Calculated properties

Task: estimate the r²SCAN result for the (Mo_{In}–O_{i}) defect complex in bixbyite diindium trioxide (charge +1, on the In site with 6 O at 2.13 to 2.23 Å, atom: Mo with 7 O at 1.80 to 2.41 Å, part of the defect).
Answer: Bader charge of Mo (ground state) 2.78 e

Q: What does r²SCAN give for a single interstitial Mo atom in a-Hf2Si2O5N2 (charge 0, mean over cells) (remark: a learned potential made the glass)?
A: The Bader charge of Mo (at the start of migration) is 0.95 e, the net spin moment (at the start of migration) is 1 μB, the distance from Mo to its nearest atom (at the start of migration) is 2.06 Å and the strain energy of the glass (at the start of migration) is 3.79 eV.